We ran DFT (PBEsol) on a (11-20) slab of rhombohedral ordered InP0.8Sb0.2 in No. 160 (8.5 Å film) and found that its mean distance to the nearest neighbour is 2.555 Å, its distance between the film's outermost nuclei is 7.809 Å and its shortest distance between two atoms is 2.514 Å.

We ran DFT (PBEsol) on B replacing C (B_C) (site 5 of 5) in monoclinic Ge3Si5C5Sn3 in No. 6 (20% B) and found that its density of states within about 0.4 eV of the Fermi level is 0.143 states/eV per atom.

When a (110) slab of orthorhombic Co3NiB2 in No. 42 (3.6 Å film) is calculated with DFT (PBE), the work function is 4.55 eV.

We ran r2SCAN meta-GGA on a neutral In vacancy defect (Vac_In) (next to 4 As) in trigonal In2GaAs2Sb in No. 156 (24-atom cell, from the pure elements) (remark: doubtful: it includes the strain energy of another functional's geometry) and found that its defect formation energy is 3.72 eV.

When Sb replacing Se (Sb_Se) (site 2 of 5) in triclinic Se5S in No. 1 (4% Sb) is calculated with optB88-vdW, the calculated widest gap near the Fermi level is 0.527 eV and the calculated gap between filled and empty levels is 0.000 eV.

We ran PET-OMAD-S (machine-learned potential) on cubic Ta4InTe4Se4 in No. 216 and found that its energy of formation is -0.55 eV/atom.

We ran DFT (PBEsol) on the (11-20) surface of Ge5Sn in P3m1 (4.1 Å film, hydrogen-capped) and found that its surface energy relative to the bulk and H2 molecules is 0.342 J/m².

We ran DFT (PBE) on hexagonal PdNi in No. 187 and found that its energy of formation is 0.09 eV/atom.

When Y2MgSe4 in Fd-3m is calculated with DFT (PBE), the calculated band gap is 1.33 eV.

When a neutral Te vacancy (next to 3 Ta) in TaWTe4 in P-6m2 (24-atom cell) is calculated with rev-vdW-DF2 (remark: doubtful), the density of states within about 0.4 eV of the Fermi level is 0.386 states/eV per atom.

We ran DFT (PBE) on Ca replacing Y (Ca_Y) in rhombohedral YAgF4 in No. 166 (1 in 4) and found that its substitution energy is 3.11 eV.

We ran r2SCAN meta-GGA on trigonal ZrTa5C6 in No. 164 and found that its lattice constant a is 3.185 Å and its lattice constant c is 15.61 Å.